[transition-state theory on r²SCAN+rVV10] bridged organosilica glass (SiCOH) with 25% CH2 and 75% O bridges (simulated as Si32C16O48H32), one H2 molecule, at one cell's bottleneck, in a ring of 9 Si, 1 C and 8 O atoms, centred 2.17 Å from the nearest atom of the undisturbed glass, closest contact H to H 2.06 Å (remark: not checked against measurements; the glass is a bond-switching model; uncertain by an order of magnitude or more; a real film may be far more permeable): log10 of the permeability in mol/(m s Pa) (that cell's, dilute gas, 25 °C) = -20.1, log10 of the permeability in mol/(m s Pa) (that cell's, dilute gas, 200 °C) = -17.5, log10 of the permeability in mol/(m s Pa) (that cell's, dilute gas, 400 °C) = -16.2
[optB88-vdW//r²SCAN+rVV10] bare platinum(111), reaction Ru(tmm)(CO)3 → Ru(tmm)(CO)2* + CO* (Ru(tmm)(CO)3 = tricarbonyl(trimethylenemethane)ruthenium) at a full inhibitor layer of (dimethylamino)trimethylsilane (bound by SiMe3(NMe2) → SiC5H14N* + ½ H2; 1.8 per nm²), 1.67 nm² cell (remark: not checked against measurements; the inhibitors move aside, over an unknown barrier): reaction energy (from the separated reactants to the adsorbed products) = -1.62 eV
[PBE0-D3(BJ)] gas-phase reaction Ti(MeCp)(NMe2)3 → Ti(MeCp)(NMe2)2 + NMe2: Ti-N distance to the leaving ligand in the reactant = 1.922 Å, total Wiberg-Mayer bond order to the leaving ligand = 0.95, relaxed force constant of the bond that breaks = 268 N/m, Bader charge on the leaving ligand in the reactant = -0.52 e, electronic dissociation energy to unrelaxed fragments = 320 kJ/mol
[LC-ωPBE-D3(BJ)/SMD//B3LYP-D4] aqueous cleavage of the Si-Cl bond of Si(SiH3)3-Cl (a cluster model of silicon after a halogen's etch) by water (helped by F⁻), 3 further explicit waters, etchant at 1 mol/L, direct path with no adduct (remark: this method missed its lab check): Gibbs energy of the reactant complex relative to the separated reactants (25 °C) = 28.2 kJ/mol, Gibbs energy of the product complex relative to the separated reactants (25 °C) = -10.3 kJ/mol
[PBEsol on r²SCAN+rVV10 geometries] rutile phase of TiO2, (111) film at -0.5% biaxial strain, space group C2/m, the ideal rutile cell's axes a ≤ b (remark: this method missed its lab check): optical permittivity along a = 7.43, optical permittivity along b = 7.43, optical permittivity along c = 8.82
[RPBE] diffusion of the Al vacancy along the coincidence interface of NiAl(110) with Ru(0001), matched at 8:15 surface cells, rotated by 30°, Ru strained by -0.2% and -2.2% (remark: the same calculation in r2SCAN missed its lab check; an idealized interface): migration barrier (along [001]) = 1.39 eV, migration barrier (along [1-10]) = 1.58 eV, migration barrier in the easiest direction minus the bulk's = -0.26 eV, migration barrier in the easiest direction minus the bulk's, plus the segregation energy = -0.64 eV
[optB88-vdW//rev-vdW-DF2] the reaction CH2N* → HCN* + H* on Mo/Si-terminated tetragonal MoSi2(110) (remark: not checked against measurements): reaction energy (each species adsorbed separately) = 0.31 eV
[r²SCAN-D4/SMD//B3LYP-D4] aqueous reaction Si(NH2)2(OH)-NH2 + OH⁻ (Si–N scission, SiN_x cluster model), 3 further explicit waters, etchant at 1 mol/L, associative path (remark: this method missed its lab check): Gibbs energy of the reactant complex relative to the separated reactants (25 °C) = 0.3 kJ/mol, Gibbs energy of the first transition state relative to the separated reactants (Si-O forms and H transfer, 25 °C) = 60.4 kJ/mol, Gibbs energy of the first intermediate relative to the separated reactants (adduct, 25 °C) = 27.1 kJ/mol, Gibbs energy of the second transition state relative to the separated reactants (H transfer, 25 °C) = 30.4 kJ/mol, Gibbs energy of the second intermediate relative to the separated reactants (adduct, 25 °C) = 10.4 kJ/mol, Gibbs energy of the third transition state relative to the separated reactants (Si-N breaks, 25 °C) = 12.7 kJ/mol
[r²SCAN+rVV10 with HSE06 band edges] wurtzite cadmium sulphide, Sb replacing Cd (remark: such peaks were too low in GaN): emission peak if radiative (electron capture at charge +2) = 1.44 eV
[rev-vdW-DF2] dissociation of adsorbed CH3CH(CH3)OH into adsorbed CH3CH(CH2)OH and H on W(110) (remark: this method missed its lab check): activation barrier from the adsorbed reactant = 0.68 eV, energy of the transition state relative to the gas-phase reactant = -0.36 eV
[rev-vdW-DF2] N(CH3)2* + SiBr2* formation from SiBr2N(CH3)2* on the (210) plane of TiSi with a terminating Si layer (unit cell edges b < c < a): N-Si distance in the transition state (breaking bond) = 2.97 Å, magnitude of the transition state's imaginary frequency (rigid slab) = 49 cm-1, net Bader charge on the adsorbate in the transition state = -0.84 e, zero-point correction to the forward barrier = -0.02 eV
[r²SCAN+rVV10] bare copper(111), tetrakis(dimethylamido)hafnium adsorbed on a full inhibitor layer of benzotriazole (bound by benzotriazole → C6H4N3* + ½ H2; 4.7 per nm²), less one molecule per cell,, 1.48 nm² cell (remark: not checked against measurements): molecular adsorption energy (negative if bound) = -0.66 eV
[HSE06 on r²SCAN+rVV10 geometries] B3-type GaN with cation-site occupancies of 12.5% Zn and 4.17% Mo, stress-free, one quasi-random Ga40Zn6Mo2N48 cell (remark: not checked against measurements): highest filled level relative to the wurtzite phase's (aligned at the anions) = 0.02 eV, lowest empty level relative to the wurtzite phase's (aligned at the anions) = -0.11 eV
[DD-PBE0] substitutional N at the O site in low-density amorphous InGaZnO4 (ρ = 4.75 g/cm³), at an O site originally bonded to Ga at 1.88 Å, Zn at 2.01 Å, In at 2.26 Å, In at 2.45 Å, Fermi level at the conduction band minimum, against ½N2 and ½O2 (remark: a learned potential made the glass; not checked against measurements, and a related check on crystals missed; a single hole may be bound too weakly; one site in one model): formation energy (charge 0) = 4.44 eV
[r²SCAN+rVV10] bare ruthenium(0001), reaction [CH3O3S]* + Hf(NMe2)4 → NMe2* + [CH3O3S]Hf(NMe2)3* (Hf(NMe2)4 = tetrakis(dimethylamido)hafnium) at a full inhibitor layer of methanesulfonic acid (bound by MeSO3H → CH3SO3* + ½ H2; 5.7 per nm²), less one molecule per cell,, 1.57 nm² cell: Bader charge of the reacting Ru atom at the transition state = 0.11 e, Bader charge of the reacting O atom at the transition state = -1.43 e, Bader charge of the reacting Hf atom at the transition state = 2.58 e, Bader charge of the reacting N atom at the transition state = -1.10 e
[RPBE//rev-vdW-DF2] NH2 on tetragonal WSi2(112) with Si termination (remark: the same calculation in rev-vdW-DF2 missed its lab check): formation energy (against NH3(g) and H2(g)) = -0.77 eV
[r²SCAN] LiAu3 [Pm-3m], r2SCAN structure: ballistic conductance per area (across the (001) plane) = 0.598 ×10¹⁵ S/m², ballistic conductance per area (across the (110) plane) = 0.638 ×10¹⁵ S/m², ballistic conductance per area (across the (111) plane) = 0.641 ×10¹⁵ S/m²
[HSE06 ΔSCF] Si3N4/Al0.25Ga0.75N system (polar Al0.25Ga0.75N orientations), Si atom (bonded to 4 N at 1.71 to 1.77 Å; 5.1 Å into the amorphous Si3N4 from the interface at the N face (000-1) of Al0.25Ga0.75N) in a stack (remark: atoms' shifts narrowly missed their lab check; one small model of the interface; the frozen core made Si's shifts 12% too large in test molecules): core-level Si 2p binding-energy shift (relative to the mean line inside the amorphous Si3N4) = 0.04 eV
[GGA-PBEsol] pseudomorphic Nb/Ag(100) (remark: the same calculation in r2SCAN+rVV10 missed its lab check on wetting): energy per atom to add monolayer 1 from the unstrained bulk metal (negative if it wets) = 1.32 eV, energy per atom to add monolayer 2 from the unstrained bulk metal = -0.27 eV, energy per atom to add monolayer 3 from the unstrained bulk metal = 0.29 eV, change in surface energy from the first monolayer, against the bulk metal = 2.58 J/m², energy per atom to bury the first monolayer under the substrate's top layer = -0.73 eV
[RPBE ΔSCF on r²SCAN+rVV10 geometries] bare Rh(111), Si atom (in C4H12N2Si; bonded to 2 N, and to 3 Rh of the surface) of reacted SiH2(NMe2)2 (split into C4H12N2Si (on Rh) and 2 × H (on Rh)), coverage 1.01 per nm² (remark: its lab check passed, but had no case like this; other products may be lower): core-level Si 2p3/2 binding energy (from the Fermi level, calibrated to one measured line) = 99.98 eV
[scalar-relativistic r²SCAN] aluminum–zinc neutral-atom pair in isolation, lowest electronic state found, head-on collision, by centre-of-mass energy (remark: not checked against measurements): distance of closest approach (at 1000 eV) = 0.4568 Å, distance of closest approach (at 3000 eV) = 0.3033 Å
[r²SCAN + SOC] Os4Al13 [C2/m], r2SCAN structure, axes b < c < a: product ρλ of resistivity and mean free path (constant mean free path, from the conductivity's mean over directions) = 26.9 ×10⁻¹⁶ Ω m²
[PBEsol on rescaled r²SCAN geometries] PtAl [P2_13], freestanding (100) thin film (t = 1.46 nm), 12 atomic layers, both faces Al/Pt-terminated and cut 0.92 Å above the next Al/Pt layer, 300 K, current along the more conductive in-plane <100> axis (remark: not checked against measurements): ballistic conductance per width (Fermi level shifted by -0.2 eV) = 4.93 G₀/nm, ballistic conductance per width (Fermi level shifted by -0.1 eV) = 5.48 G₀/nm, ballistic conductance per width (Fermi level shifted by +0.1 eV) = 5.52 G₀/nm, ballistic conductance per width (Fermi level shifted by +0.2 eV) = 6.44 G₀/nm
[HSE] an O vacancy with added N near the interface of amorphous Al2O3 on amorphous In3GaZn2O8, 6.7 Å into the amorphous In3GaZn2O8 from interface 2 (remark: one site in one model; the defect moves or rebonds away from this site; a lower structure may be missing; includes a wider rearrangement of the stack; an unsure charge correction; not checked against measurements): passivation reaction energy (negative if exothermic) exchanging atoms with N2 molecules (Fermi level at mid-gap of amorphous In3GaZn2O8) = 2.63 eV, passivation reaction energy (negative if exothermic) from NH3, releasing 3/2 H2 (Fermi level at mid-gap of amorphous In3GaZn2O8) = 3.74 eV